Q: What does transition-state theory on r²SCAN-D4//PBE0-D3(BJ) give for the gas-phase reaction Zn(OEt)2 + H2S → Zn(OEt)(SH) + EtOH (remark: not checked against measurements; the reactants first form a complex; the barrier from the reactants' complex may be much higher)?
A: The log10 of the rate per molecule in s⁻¹ under 100 Pa of the co-reactant (200 °C) is 5.3, the log10 of the rate per molecule in s⁻¹ under 100 Pa of the co-reactant (300 °C) is 4.8 and the log10 of the rate per molecule in s⁻¹ under 100 Pa of the co-reactant (400 °C) is 4.4.

Task: estimate the CCSD(T)//ωB97X-D3(BJ) result for gaseous B(SMe)3 (name: tris(methanethiolato)borane) (remark: not checked against measurements).
Answer: vertical ionization energy 8.85 eV and adiabatic ionization energy 8.73 eV

Task: estimate the r²SCAN + Boltzmann transport with a constant mean free path result for Ir1 Sn1 Y1 in Pnma (r²SCAN geometry, b < a < c setting) (remark: not checked against measurements).
Answer: transverse orbital magnetoresistance Δρ/ρ (averaged over three axes, with field times mean free path at 100 T nm) 2.5 %, transverse orbital magnetoresistance Δρ/ρ (averaged over three axes, with field times mean free path at 1000 T nm) 51 %, longitudinal orbital magnetoresistance Δρ/ρ (averaged over three axes, with field times mean free path at 100 T nm) 1.1 % and longitudinal orbital magnetoresistance Δρ/ρ (averaged over three axes, with field times mean free path at 1000 T nm) 17 %

Q: What does HSE06 on r²SCAN geometries give for an O atom (bonded to 3 In; 2.80 Å from the defect) at an O vacancy (charge +2; the missing O was bonded to 3 In and 1 Zn; nearest metals In at 2.4 Å, Zn at 2.5 Å, In at 2.6 Å, In at 2.6 Å and In at 3.4 Å) in a-InGaZnO (In:Ga:Zn = 2:1:1) (remark: such values missed their lab check; a learned potential made the glass)?
A: The quadrupole coupling C_Q of ¹⁷O is 5.64 MHz.

Q: What does CCSD(T)//ωB97X-D3(BJ) give for the reaction IF<sub>2</sub>(g) → IF(g) + F(g) (remark: not checked against measurements)?
A: The bond dissociation energy at 0 K is 2.03 eV.

Task: estimate the HSE06 on r²SCAN+rVV10 geometries result for Pbcn-phase ZrO<sub>2</sub> with Sn substituting 25% of the cations (fully relaxed, single Zr<sub>24</sub>Sn<sub>8</sub>O<sub>64</sub> SQS) (remark: not checked against measurements).
Answer: calculated band gap (counting any defect levels) 5.51 eV

Q: What does harmonic transition-state theory on optB88-vdW//rev-vdW-DF2 give for HCl_ads → Cl_ads + H_ads on the (0001) surface of cobalt (remark: the same calculation in rev-vdW-DF2 missed its lab check on barriers; the path may rise further; only an estimate, as no saddle converged)?
A: The log10 of the forward rate constant in s⁻¹ (200 °C) is 10.2, the log10 of the forward rate constant in s⁻¹ (300 °C) is 10.4, the log10 of the forward rate constant in s⁻¹ (400 °C) is 10.6, the log10 of the backward rate constant in s⁻¹ (300 °C, per site at unit coverages) is -3.1 and the log10 of the reaction probability per collision from the gas (300 °C) is -1.3.

Q: What does HSE06 give for hydrogen interstitial near the interface between orthorhombic Hf<sub>0.5</sub>Zr<sub>0.5</sub>O<sub>2</sub>(100) and amorphous SiO<sub>2</sub> (depth of 0.9 Å in amorphous SiO<sub>2</sub> from interface 1, 1 O neighbor(s) in charge state +1, 1 Si neighbor(s) in charge state -1) (remark: one site in one model; this method missed its lab check)?
A: The transition level above valence band of orthorhombic Hf0.5Zr0.5O2 (+1/-1) is 4.04 eV, the transition level below conduction band of orthorhombic Hf0.5Zr0.5O2 (+1/-1) is 1.53 eV, the transition level above valence band of amorphous SiO2 (+1/-1) is 4.58 eV and the transition level below conduction band of amorphous SiO2 (+1/-1) is 2.89 eV.

Q: What does r²SCAN+rVV10 give for tBuOH adsorbed on hydroxylated α-Al2O3(0001), with 15.3 bridging OH per nm² (molecular adsorption, coverage 0.73 nm⁻²)?
A: The deformation energy of the surface is 0.08 eV, the deformation energy of the adsorbate is 0.04 eV, the interaction energy of the deformed adsorbate and surface is -0.98 eV and the nonlocal dispersion term of the adsorption energy is -0.27 eV.

Task: estimate the LAK on r²SCAN geometries result for a Ga atom (bonded to 4 O; 3.01 Å from the defect) at an O vacancy (charge +2; the missing O was bonded to 2 Ga and 1 Zn; nearest metals Ga at 2.3 Å, Zn at 2.6 Å, Ga at 3.0 Å, Ga at 3.4 Å and Zn at 3.4 Å) in InGaZnO<sub>4</sub> in the amorphous phase (remark: such values missed their lab check; a learned potential made the glass; the sign means little, as η is near 1).
Answer: quadrupole coupling C_Q of ⁷¹Ga 16.0 MHz

Q: What does rev-vdW-DF2 give for the reaction Cu(cod)* → Cu(cyclo[CH2CH2CHCHCH2CHCHCH])* + H* on Cu(111) (cod: 1,5-cyclooctadiene) (remark: this method puts whole depositions too far uphill)?
A: The reaction energy (each species adsorbed separately) is 0.87 eV.

Task: estimate the a collision-limit estimate on r²SCAN-D4//PBE0-D3(BJ) result for the gas-phase reaction SnMe3(NSi2H6) → SnMe3 + NSi2H6 (NSi2H6: disilylamido) (remark: not checked against measurements).
Answer: log10 of an upper bound on the high-pressure rate constant in s⁻¹ (200 °C) -17.8, log10 of an upper bound on the high-pressure rate constant in s⁻¹ (300 °C) -11.4 and log10 of an upper bound on the high-pressure rate constant in s⁻¹ (400 °C) -6.8

Task: estimate the scalar-relativistic Hartree-Fock result for the Br + Kr system (two neutral atoms in free space) (lowest-energy state found, with respect to the isolated atoms) (remark: not checked against measurements).
Answer: interaction energy (2.2 Å apart) 3.175 eV, interaction energy (2.4 Å apart) 1.716 eV, interaction energy (2.6 Å apart) 0.933 eV, interaction energy (2.8 Å apart) 0.508 eV and interaction energy (3 Å apart) 0.274 eV

Task: estimate the PBE0-D3(BJ)//ωB97X-D3(BJ) result for the gas-phase dissociative ionization e⁻ + (CF3)2C=CH2 → CF3CCH2⁺ + CF3 + 2 e⁻ (parent molecule: hexafluoroisobutene).
Answer: thermochemical threshold energy at 0 K 13.61 eV

Task: estimate the r²SCAN result for antipolar orthorhombic (Pbca) ZrO2 with Ca on 3.12% of the cation sites and compensating vacancies on 1.56% of the O sites (clamped to the polar phase's (111) plane at +1% biaxial strain, in its own lowest orientation, one quasi-random Zr31CaO63 cell) (remark: not checked against measurements).
Answer: shortest edge of the pseudocubic cell 5.084 Å, middle edge of the pseudocubic cell 5.136 Å and longest edge of the pseudocubic cell 5.304 Å

Q: What does r²SCAN give for a Ga atom (neighbours O at 1.86, 1.87, 1.92 and 1.96 Å; nearest metal Ga at 2.87 Å; 2.26 Å from the defect) at an O vacancy (charge +2; the missing O was bonded to 1 In and 2 Ga; nearest metals Ga at 2.3 Å, In at 2.3 Å, Ga at 2.8 Å, Ga at 3.2 Å and Ga at 3.2 Å) in a-InGaZnO (In:Ga:Zn = 1:3:2) (remark: not checked against measurements; a learned potential made the glass; without the cell's charged background, about 0.2 eV higher per unit of positive charge; with the core hole its sign may differ)?
A: The initial-state Ga 1s binding-energy shift (relative to its element's mean in the defect-free film) is 0.96 eV and the initial-state Ga 1s binding-energy shift (relative to the same atom without the defect) is 0.95 eV.

Q: What does scalar-relativistic r²SCAN give for the Se + Kr system (two neutral atoms in free space) (Kr → Se (at rest), vs. E<sub>lab</sub>, classical scattering on the repulsive part of V(r), lowest state found) (remark: not checked against measurements)?
A: The nuclear stopping cross section (at 206 eV) is 467 eV Å², the nuclear stopping cross section (at 618 eV) is 845 eV Å², the nuclear stopping cross section (at 2061 eV) is 1500 eV Å² and the nuclear stopping cross section (at 6183 eV) is 2360 eV Å².

Q: What does rev-vdW-DF2 give for Mo((CH3)3CN)2(CH3NCH2)(N(CH3)2) adsorbed on Mo(111) (remark: this method missed its lab check)?
A: The formation energy (against Mo(s), CH4(g), NH3(g) and H2(g)) is 5.47 eV.

Q: What does harmonic transition-state theory on r²SCAN+rVV10//rev-vdW-DF2 give for the dissociation of CCN* into CN* and C* on Si-terminated RhSi(011) (MnP structure, lattice parameters b < a < c) (remark: the same calculation in rev-vdW-DF2 missed its lab check on barriers)?
A: The log10 of the forward rate constant in s⁻¹ (200 °C) is -8.1, the log10 of the forward rate constant in s⁻¹ (300 °C) is -4.4, the log10 of the forward rate constant in s⁻¹ (400 °C) is -1.8 and the log10 of the backward rate constant in s⁻¹ (300 °C, per site at unit coverages) is -0.6.

Q: What does PBE0-D3(BJ)//ωB97X-D3(BJ) give for gaseous TiF (name: titanium monofluoride)?
A: The vertical ionization energy is 7.07 eV.

Q: What does rev-vdW-DF2 on r²SCAN+rVV10 geometries give for the reaction Si-Si + NH3 → Si-NH2 + H-Si of one molecule with one Si-Si bond in hydrogenated amorphous silicon carbide (SiC:H) with 42% H (modelled as Si40C44H60) (at one 2.33 Å bond picked as typical, with the attacked Si bonded to 1 H, 1 C and 2 Si, and the leaving Si to 3 C and 1 Si at angles of 99°, 103° and 114° to the bond) (remark: barely checked against measurements; the glass is a bond-switching model; probably about 0.2 eV too low, to judge by coupled cluster on molecules)?
A: The transition-state energy (relative to the free gas and the empty glass) is 2.76 eV.

Task: estimate the r²SCAN result for Ag on Si's site in beta-Si3N4 in P63/m (net spin 3 μB at charge 0 and 2 μB at charge -1) (remark: this method missed its lab check).
Answer: transition level above valence band (0/-1) 0.60 eV and transition level below conduction band (0/-1) 4.39 eV

Q: What does r²SCAN+rVV10 give for the reaction MoO2Cl2 → MoO2Cl* + Cl* at a full inhibitor layer of ethanol (bound by EtOH → C2H5O* + ½ H2; 5.7 per nm²) on clean (0001) facet of Ru (surface cell area 1.57 nm²) (remark: not checked against measurements; the inhibitors move aside, over an unknown barrier)?
A: The reaction energy (from the separated reactants to the adsorbed products) is -2.28 eV.

Task: estimate the RPBE//rev-vdW-DF2 result for the CH<sub>3</sub>CO adsorbate on Ir(111) (remark: the same calculation in rev-vdW-DF2 missed its lab check).
Answer: formation energy (against CH4(g), H2O(g) and H2(g)) 2.22 eV

Q: What does PBEsol on HSE06 geometries give for the Vac<sub>C</sub>-O<sub>C</sub> complex in 4H-silicon carbide (4H polytype, charge +1, spin 1/2, on the hexagonal site of C and the quasi-cubic site of C, about Cs symmetry, nucleus: Si with 4 C at 1.88 to 1.90 Å, 3.06 Å from the atom with the most spin, mean of 2 alike) (remark: the isotropic part lacks core polarization)?
A: The isotropic ²⁹Si hyperfine coupling a is -20.8 MHz and the axial ²⁹Si hyperfine coupling b (A∥ = a + 2b) is -2.35 MHz.

Q: What does RPBE//r²SCAN+rVV10 give for the etch reaction ZnO(s) + 2 CH3COOH(g) → Zn(CH3COO)2(g) + H2O(g) of ZnO bulk in P63mc (remark: only r2SCAN+rVV10 has a lab check's verdict)?
A: The overall reaction energy per atom removed is 0.18 eV.

Task: estimate the ωB97M-V//r²SCAN+rVV10 result for SiMe3(NMe2) adsorbed on bare Si(100), with buckled dimers (p(2×2)) (molecular adsorption, coverage 0.85 nm⁻²) (remark: the same calculation in r2SCAN+rVV10 missed its lab check).
Answer: adsorption energy (negative if bound) -1.92 eV

Q: What does PBEsol ΔSCF on r²SCAN+rVV10 geometries give for a surface Si atom (bonded to 3 O, and to F of the adsorbate; 1.3 Å below the adsorbate-free surface's top heavy atom) beside reacted ClF3 (split into ClF (with no bond to the surface), CH3F (with CH3 from the slab, with no bond to the surface) and F (on Si)) on a-SiO<sub>2</sub> with CH<sub>3</sub> bonded to surface Si at 4.1 groups/nm² (coverage 0.69 × 10¹⁴ cm⁻²) (remark: its lab check passed, but had no case like this; one small patch, and a learned potential made the glass; other products may be lower)?
A: The core-level Si 2p3/2 binding energy (from the vacuum level of the adsorbate-free surface, calibrated to one measured line) is 108.37 eV and the core-level Si 2p3/2 binding-energy shift (relative to the substrate's own line) is 0.54 eV.

Task: estimate the r²SCAN result for an In atom (bonded to 4 O; to 5 O without the defect; 2.61 Å from the defect) at an O vacancy (charge +2; the missing O was bonded to 3 In and 1 Zn; nearest metals Zn at 2.5 Å, In at 2.6 Å, In at 2.7 Å, In at 2.7 Å and In at 3.0 Å) in amorphous indium-zinc oxide (5:1 In:Zn) (remark: not checked against measurements; a learned potential made the glass; without the cell's charged background, about 0.2 eV higher per unit of positive charge; with the core hole its sign may differ).
Answer: initial-state In 1s binding-energy shift (relative to its element's mean in the defect-free film) 0.97 eV and initial-state In 1s binding-energy shift (relative to the same atom without the defect) 0.72 eV

Q: What does ωB97M-V//ωB97X-D3(BJ) give for gaseous Mo(CO)3(NH3) (name: amminetricarbonylmolybdenum) (remark: not checked against measurements)?
A: The vertical ionization energy is 7.29 eV, the vertical electron affinity is 0.50 eV, the adiabatic electron affinity is 0.60 eV and the anion vertical detachment energy is 0.67 eV.

Q: What does optB88-vdW//rev-vdW-DF2 give for the reaction Ti(N(CH3)2)3* → Ti(N(CH3)2)2* + N(CH3)2* on Al-terminated γ-TiAl(110) (remark: this method puts whole depositions too far uphill)?
A: The reaction energy (each species adsorbed separately) is 0.04 eV.

Task: estimate the r²SCAN-D4/SMD//B3LYP-D4 with no outer waters result for the aqueous conversion of [Fe(C4H4O6)(H2O)4]⁺ (octahedral, sextet, ligand bound by 1 alcohol O and 1 carboxyl O, protonated at alcohol O and carboxyl O) to [Fe(C4H4O6)(H2O)3]⁺ (octahedral, sextet, ligand bound by 1 alcohol OH and 2 carboxyl O, protonated at alcohol O and coordinated alcohol O) (balanced by liquid water; ligand, in any protonation state: L-tartrate) (remark: not checked against measurements).
Answer: standard Gibbs energy change at 25 °C 15.3 kJ/mol